With rev-vdW-DF2, we obtain for Zr in place of one Al atom in the top plane of the Al/Sc-terminated Al3Sc(111) surface a signed vertical distance of Zr above the clean slab's top atoms of 0.12 angstrom, a deviation of the zirconium atom from the regular lattice position of 0.13 angstrom, a distance between Zr and the closest Sc atom of 2.93 angstrom, a distance between Zr and the closest Al atom of 2.95 angstrom, a Bader charge of the zirconium atom of 0.44 e and a greatest distance moved by a host atom of 0.09 angstrom.